DFT results

formula & space group & system & functional & result \\
\hline
BaO$_{6}$SnSrTi & F$\bar{4}$3m & - & WC & Debye temperature derived from elastic moduli 578.8 K \\
(11$\bar{2}$0) ordered MgSe$_{0.5}$Te$_{0.5}$ surface & P3m1 & 13.2 Å thick & DFT-HSE06 & theoretical lowest direct bandgap 3.199 eV \\